Simulation summary

Within DFT (r2SCAN), Nb4Ga3 (P6/mmm) (+0.5% uniaxial strain along [1-100]) is found to have an a of 5.155 angstrom, a c-axis lattice parameter of 5.016 angstrom, a ρ_calc of 8.387 g/cm^3, a mean nearest-neighbour distance of 2.613 angstrom, a d_min(Ga–first shell) of 2.563 angstrom and a maximum distance from Ga to its first-shell neighbors of 2.918 angstrom. CdZn3S3Te (R3m, no. 160) was studied in DFT (PBEsol), where its minimum optical phonon frequency ω_min at the Γ point (imaginary modes negative) equals 61.59 1/cm. Ca6Bi2O (Fm-3m, no. 225) was studied in DFT (PBEsol), where its Voigt-Reuss-Hill Poisson ratio ν_VRH equals 0.274, its v_L (polycrystal) equals 3.678 km s⁻¹, its polycrystalline transverse sound velocity equals 2.053 km s⁻¹ and its elastic Debye temperature θ_D equals 227.7 K. Rh4CoSi2 (R-3m, no. 166) (parallel magnetic moments) was studied in DFT (r2SCAN) (remark: doubtful), where its volume equals 13 Å^3/atom. ZrNb5C4 (P3m1) was studied in DFT (LDA), where its volume equals 13 Å^3/atom. Within DFT (PBEsol), Ca3Fe2PbO9 (P-3m1) (on the lattice of Ba3Fe2PbO9) is found to have a total magnetic moment per atom of 0.4 μB per atom. Within DFT (r2SCAN), K2MgCoH6 (P-3m1, no. 164) is found to have an a of 5.770 angstrom, a c-axis lattice parameter of 4.820 angstrom, a ρ_calc of 2.001 g/cm^3, a mean nearest-neighbour distance of 1.868 angstrom, a d_min(K–first shell) of 2.719 angstrom and a maximum distance from K to its first-shell neighbors of 2.906 angstrom. Li3Zn (Fm-3m, no. 225) was studied in DFT (r2SCAN), where its volume equals 16 Å^3/atom.